Simulation summary

With PBE0-D3(BJ), we obtain for the gas-phase reaction Ti(NMe2)3(StBu) → Ti(NMe2)3 + StBu (remark: not checked against measurements) a bond dissociation enthalpy (BDE) at 298 K of 326.4 kJ mol⁻¹ and a molar reaction entropy Δ_rS_m at 298 K and 1 bar of 193 J/(mol K).
With CCSD(T)//PBE0-D3(BJ), we obtain for the gas-phase reaction ZrCl(OH)3 → ZrCl(OH)2 + OH (remark: not checked against measurements) a bond dissociation enthalpy (BDE) at 298 K of 520.5 kJ mol⁻¹.
Calculations on the gas-phase reaction TiEtCl3 → TiCl3 + Et with ωB97M-V//PBE0-D3(BJ) (remark: unsure, as CCSD(T) disagrees) yield a bond dissociation enthalpy (BDE) at 298 K of 194.1 kJ mol⁻¹, a reaction free energy at 298 K and 1 bar of 141 kJ mol⁻¹, a reaction free energy at 500 K and 1 bar of 105 kJ mol⁻¹ and a reaction free energy at 700 K and 1 bar of 70 kJ mol⁻¹.
Calculations on the gas-phase reaction Ag(hfac)(OH2) → Ag(hfac) + H2O (hfac: hexafluoroacetylacetonato) with CCSD(T)//PBE0-D3(BJ) (remark: not checked against measurements) yield a bond dissociation enthalpy (BDE) at 298 K of 58.2 kJ mol⁻¹.
Calculations on the gas-phase reaction TiF4(CO) → TiF4 + CO with CCSD(T)//PBE0-D3(BJ) (remark: not checked against measurements) yield a bond dissociation enthalpy (BDE) at 298 K of 12.4 kJ mol⁻¹.
With r²SCAN-D4//PBE0-D3(BJ), we obtain for the gas-phase reaction Ni(CO)3(CNMe) → Ni(CO)3 + CNMe (CNMe: methyl isocyanide) (remark: this method missed its lab check) a bond dissociation enthalpy (BDE) at 298 K of 147.2 kJ mol⁻¹.
Calculations on the gas-phase reaction HfCl(NMe2)3 → Hf(NMe2)3 + Cl with r²SCAN-D4//PBE0-D3(BJ) (remark: not checked against measurements) yield a bond dissociation enthalpy (BDE) at 298 K of 541.9 kJ mol⁻¹.
With PBE0-D3(BJ), we obtain for the gas-phase reaction Rh(thd)(CO)2 → Rh(CO)2 + thd (thd: 2,2,6,6-tetramethyl-3,5-heptanedionato) (remark: not checked against measurements) a bond dissociation enthalpy (BDE) at 298 K of 406.2 kJ mol⁻¹ and a molar reaction entropy Δ_rS_m at 298 K and 1 bar of 242 J/(mol K).
With r²SCAN-D4//PBE0-D3(BJ), we obtain for the gas-phase reaction NiMe2(tmeda) → NiMe(tmeda) + Me (tmeda: tetramethylethylenediamine) a bond dissociation enthalpy (BDE) at 298 K of 210.9 kJ mol⁻¹.
Calculations on the gas-phase reaction Pb(OEt)4 → Pb(OEt)3 + OEt with PBE0-D3(BJ) (remark: not checked against measurements) yield a bond dissociation enthalpy (BDE) at 298 K of 160.0 kJ mol⁻¹ and a molar reaction entropy Δ_rS_m at 298 K and 1 bar of 206 J/(mol K).
Calculations on the gas-phase reaction ZrCl2(NH2)2 → ZrCl2(NH2) + NH2 with r²SCAN-D4//PBE0-D3(BJ) (remark: not checked against measurements) yield a bond dissociation enthalpy (BDE) at 298 K of 398.1 kJ mol⁻¹.
With ωB97M-V//PBE0-D3(BJ), we obtain for the gas-phase reaction Al(dmae)3 → Al(dmae)2 + dmae (dmae: 2-dimethylaminoethoxo) (remark: not checked against measurements) a bond dissociation enthalpy (BDE) at 298 K of 531.3 kJ mol⁻¹, a reaction free energy at 298 K and 1 bar of 468 kJ mol⁻¹, a reaction free energy at 500 K and 1 bar of 422 kJ mol⁻¹ and a reaction free energy at 700 K and 1 bar of 376 kJ mol⁻¹.
With r²SCAN-D4//PBE0-D3(BJ), we obtain for the gas-phase reaction CoCp(CO)(CNMe) → CoCp(CNMe) + CO (CNMe: methyl isocyanide) (remark: this method missed its lab check) a bond dissociation enthalpy (BDE) at 298 K of 190.4 kJ mol⁻¹.
Calculations on the gas-phase reaction Ru(allyl)2(cod) → Ru(allyl)(cod) + allyl (cod: 1,5-cyclooctadiene) with ωB97M-V//PBE0-D3(BJ) (remark: not checked against measurements; unsure, as CCSD(T) disagrees) yield a bond dissociation enthalpy (BDE) at 298 K of 246.6 kJ mol⁻¹, a reaction free energy at 298 K and 1 bar of 178 kJ mol⁻¹, a reaction free energy at 500 K and 1 bar of 132 kJ mol⁻¹ and a reaction free energy at 700 K and 1 bar of 86 kJ mol⁻¹.
With r²SCAN-D4//PBE0-D3(BJ), we obtain for the gas-phase reaction Ni(CO)3 → Ni(CO)2 + CO (remark: this method missed its lab check) a bond dissociation enthalpy (BDE) at 298 K of 167.1 kJ mol⁻¹.
With ωB97M-V//PBE0-D3(BJ), we obtain for the gas-phase reaction Te(tBu)2 → Te(tBu) + tBu (remark: spin-orbit coupling is treated only roughly) a bond dissociation enthalpy (BDE) at 298 K of 187.0 kJ mol⁻¹, a reaction free energy at 298 K and 1 bar of 127 kJ mol⁻¹, a reaction free energy at 500 K and 1 bar of 85 kJ mol⁻¹ and a reaction free energy at 700 K and 1 bar of 44 kJ mol⁻¹.
Calculations on the gas-phase reaction MoCl4(PMe3)2 → MoCl3(PMe3)2 + Cl with ωB97M(2)//PBE0-D3(BJ) yield a bond dissociation enthalpy (BDE) at 298 K of 320.4 kJ mol⁻¹.
Calculations on the gas-phase reaction RuCpMe(CO)2 → RuMe(CO)2 + Cp with PBE0-D3(BJ) (remark: not checked against measurements) yield a bond dissociation enthalpy (BDE) at 298 K of 405.0 kJ mol⁻¹ and a molar reaction entropy Δ_rS_m at 298 K and 1 bar of 226 J/(mol K).
Calculations on the gas-phase reaction AgCl(PMe3) → AgCl + PMe3 with ωB97M-V//PBE0-D3(BJ) (remark: not checked against measurements) yield a bond dissociation enthalpy (BDE) at 298 K of 168.8 kJ mol⁻¹, a reaction free energy at 298 K and 1 bar of 124 kJ mol⁻¹, a reaction free energy at 500 K and 1 bar of 92 kJ mol⁻¹ and a reaction free energy at 700 K and 1 bar of 61 kJ mol⁻¹.
With CCSD(T)//PBE0-D3(BJ), we obtain for the gas-phase reaction BMe2(OiPr) → BMe2 + OiPr (remark: not checked against measurements) a bond dissociation enthalpy (BDE) at 298 K of 581.3 kJ mol⁻¹.
Calculations on the gas-phase reaction Al(SiH3)Cl2 → Al(SiH3)Cl + Cl with ωB97M(2)//PBE0-D3(BJ) (remark: not checked against measurements) yield a bond dissociation enthalpy (BDE) at 298 K of 486.6 kJ mol⁻¹.
Calculations on the gas-phase reaction BMeF2 → BF2 + Me with ωB97M-V//PBE0-D3(BJ) (remark: not checked against measurements) yield a bond dissociation enthalpy (BDE) at 298 K of 467.6 kJ mol⁻¹, a reaction free energy at 298 K and 1 bar of 422 kJ mol⁻¹, a reaction free energy at 500 K and 1 bar of 390 kJ mol⁻¹ and a reaction free energy at 700 K and 1 bar of 358 kJ mol⁻¹.
Calculations on the gas-phase reaction Mo(C2Me2)(CO)5 → Mo(CO)5 + butyne (C2Me2: 2-butyne, butyne: 2-butyne) with PBE0-D3(BJ) (remark: this method missed its lab check) yield a bond dissociation enthalpy (BDE) at 298 K of 107.1 kJ mol⁻¹ and a molar reaction entropy Δ_rS_m at 298 K and 1 bar of 162 J/(mol K).
With r²SCAN-D4//PBE0-D3(BJ), we obtain for the gas-phase reaction RuF5 → RuF4 + F (remark: not checked against measurements) a bond dissociation enthalpy (BDE) at 298 K of 296.4 kJ mol⁻¹.